HCOOH* dissociation to HCOO* and H* on the Rh(211) surface with 1.7 preadsorbed EtCp ligands per nm², 1.78 nm² cell / RPBE//rev-vdW-DF2 (remark: not checked against measurements) / reaction energy relative to isolated adsorbed species, without coadsorbate interactions -0.91 eV
Mo(CO)6/GaN(10-10), clean surface, molecularly adsorbed at 1.01 per nm² / r2SCAN+rVV10 (remark: not checked against measurements) / electronic adsorption energy ΔE<sub>ads</sub>, exothermic negative -2.19 eV
gas-phase ligand exchange CuCl + Si(CH3)3(N(CH3)2) → Cu(N(CH3)2) + SiCl(CH3)3 / collision-limit rate theory on PBE0-D3(BJ)//ωB97X-D3(BJ) (remark: not checked against measurements; no saddle was found, and the real rate may be far lower; the pair may be trapped as a complex) / log10 k<sub>∞</sub> at 100 °C (upper limit, k<sub>∞</sub> in cm³ molecule⁻¹ s⁻¹) -21.1 / log10 k<sub>∞</sub> at 200 °C (upper limit, k<sub>∞</sub> in cm³ molecule⁻¹ s⁻¹) -18.4 / log10 k<sub>∞</sub> at 300 °C (upper limit, k<sub>∞</sub> in cm³ molecule⁻¹ s⁻¹) -16.7 / log10 k<sub>∞</sub> at 400 °C (upper limit, k<sub>∞</sub> in cm³ molecule⁻¹ s⁻¹) -15.4
Ge-substituted AlN (P63mc, Al-site dopant fraction 2.78%, dopant concentration 1.3×10²¹ cm⁻³), periodic array of neutral dopants, at the undoped r2SCAN lattice, no spin-orbit coupling / LAK on r2SCAN geometries (remark: not checked against measurements) / calculated center of gravity of the minority-spin in-gap impurity band relative to the valence-band maximum 5.15 eV / calculated onset of the impurity band in the gap (minority spin, VBM set to zero) 4.82 eV / calculated in-gap IB maximum, E<sub>max</sub> − E<sub>v</sub> (minority spin) 5.29 eV / minority-spin in-gap impurity band filling 0.0 % / Ge contribution to the minority-spin impurity band in the band gap 34 % / fraction of the minority-spin in-gap impurity band localized on the nearest neighbors of Ge 45 %
gas-phase oxidative addition Mo(EtCp)2 + CH3CH2I → Mo(C2H5)(EtCp)2I / ωB97X-D3(BJ) / activation entropy ΔS‡ at 298 K and 1 bar for the singlet pathway from isolated reactants -214.4 J/(mol K) / change in zero-point energy on going from the free reactants to the singlet transition state 3.0 kJ mol⁻¹
Si<sub>28</sub>B<sub>6</sub>P<sub>4</sub>O<sub>75</sub> glass (a borophosphosilicate with Si, B and P in the atomic proportions 14:3:2), reaction Si-O + HBr → Si-Br + H-O of one molecule with one Si-O bond, at one 1.63 Å bond picked as typical, with the attacked Si bonded to 4 O, and the leaving O to 2 Si at an angle of 141° to the bond / rev-vdW-DF2 on r2SCAN+rVV10 geometries (remark: barely checked against measurements; the glass is a bond-switching model; probably about 0.2 eV too low, to judge by coupled cluster on molecules) / E(TS) − E(free molecule) − E(empty glass) 1.70 eV / E<sub>a</sub> (from the molecule's lowest state next to the bond) 1.69 eV
amorphous In-Ga-O with In:Ga = 1:5, O atom (bonded to 1 In and 2 Ga; 2.63 Å from the defect) at interstitial H (charge -1; as H on metal; nearest metals Ga at 1.6 Å, In at 2.3 Å, Ga at 3.0 Å, In at 3.1 Å and Ga at 3.2 Å) / r²SCAN (remark: such values missed their lab check; a learned potential made the glass; usually not the lowest form at this charge) / ¹⁷O quadrupolar coupling constant C_Q 4.38 MHz / η (EFG) 0.64
hexagonal AuSn (space group P6<sub>3</sub>/mmc, No. 194), NiAs-type structure, in shear on (10-10) along [-12-10], other stresses relaxed / RPBE (remark: the structure may change to another form before the highest stress) / Cauchy shear stress at 22.8% shear strain 1.80 GPa / Cauchy shear stress at 24.5% shear strain 1.84 GPa / Cauchy shear stress at 28% shear strain 2.05 GPa
(OH + H)/Si(100)-(2×1) (one pair per dimer, all OH on one side of the row), N atom (in a molecule with no bond to the surface; bonded to 3 C; accepting an H bond from O) of intact adsorbed NEt3, coverage 0.85 per nm² / r2SCAN ΔSCF on r2SCAN+rVV10 geometries (remark: not checked against measurements; the surface is metastable, as it has a lower form) / core-level N 1s binding-energy shift (relative to N bonded to 3 C in gaseous NEt3) -0.06 eV / initial-state part of the N 1s shift (relative to N bonded to 3 C in gaseous NEt3) 1.24 eV / final-state (screening) part of the N 1s shift (relative to N bonded to 3 C in gaseous NEt3) -1.30 eV
second transition state in the aqueous cleavage of the Ge-O bond of Ge(OH)3-OSiH3 (a cluster model of SiGe's oxide) by F⁻, 6 further explicit waters, etchant at 1 mol/L, associative path; at this point: Ge-O breaks / ωB97M-V/SMD//B3LYP-D4 / Ge(central)–O(leaving) Wiberg index 0.10 / intrinsic atomic orbital (IAO) charge on the Ge center 1.80 e / IAO partial charge of the leaving oxygen atom -1.04 e
O-doped AlAs (F-43m, 6.25% of As sites substituted, 1.4×10²¹ cm⁻³), periodic array of neutral dopants, at the undoped r2SCAN lattice, site symmetry 3m, no spin-orbit coupling / r²SCAN (remark: not checked against measurements) / calculated center of gravity of the majority-spin in-gap impurity band relative to the valence-band maximum 0.99 eV / calculated energy of the in-gap impurity band bottom in the majority-spin channel with respect to the valence band edge 0.58 eV / calculated top of the majority-spin in-gap impurity band relative to the VBM 1.07 eV / electron occupancy of the in-gap impurity band in the majority-spin channel 100 % / O contribution to the majority-spin impurity band in the band gap 13 % / contribution from the neighbours of O to the impurity band in the band gap (majority spin) 35 %
a shorted capacitor of polar (Pca21) Hf0.5Zr0.5O2 (001) between W(110) electrodes, 8 cation planes thick, ordered alloy, bcc W strained to fit the film, abrupt single-domain model, polarization counted from cubic fluorite, polarized from bottom to top, with one added O atom between cation planes 3 and 4 from the bottom, one per 79 Å², neutral cell, planes counted from the interface that the polarization points away from / r2SCAN+rVV10 (remark: not checked against measurements) / plane-resolved DOS at E = E<sub>F</sub> in cation plane no. 7 0.0085 per eV per cation / plane-resolved DOS at E = E<sub>F</sub> in cation plane no. 8 0.22 per eV per cation